DFT results

Crystal, Space group, Case, Method, Average isomer shift relative to CaSnO3 or SnO2 [mm/s]
AgBiSn2Se4, P2/m, Sn-119 Moessbauer spectrometry, r²SCAN+rVV10, 3.64
Nb12AuSn3, Pmmm, Sn-119 Moessbauer spectrometry, r2SCAN, 1.41
La4PtSn3, Pmm2, 119Sn Mössbauer spectrum, r2SCAN, 1.94
Rb3SnBr6, R-3, Sn-119 Moessbauer spectrometry, r²SCAN+rVV10, 2.64
In5Ga2Sn4, P2/m, 119Sn Mössbauer spectrum, r2SCAN, 2.84
Ca4NiSn8, Pmm2, Sn-119 Moessbauer spectrometry, r2SCAN, 2.29
LaPtSn2, Cmcm, Sn-119 Moessbauer spectrometry, r2SCAN, 1.87
KSn3Br7, C2/m, Sn-119 Moessbauer spectrometry, r²SCAN+rVV10, 4.21
Sr4Sn5Si2, P2/m, 119Sn Mössbauer spectrum, r2SCAN, 2.27
Yb5Ni4Sn10, P4/mbm, 119Sn Mössbauer spectrum, r2SCAN, 1.98
PrCu2Sn2, P4/nmm, Sn-119 Moessbauer spectrometry, r2SCAN, 1.80
YSn3, Amm2, 119Sn Mössbauer spectrum, r2SCAN, 2.40